formula & symmetry & case & functional & result \\
\hline
ordered WSe0.5Te1.5 & P3m1 & neutral vacancy on the selenium sublattice (V_Se), supercell of 24 atoms & DFT (PBE) & computed maximum bandgap in the neighbourhood of the Fermi energy 0.396 eV; computed ε(lowest unoccupied) − ε(highest occupied) 0.396 eV \\
ZrSnS4 & P2/m & 2D sheet, layer count 1 & DFT (LDA) & electron affinity (EA) 6.54 eV \\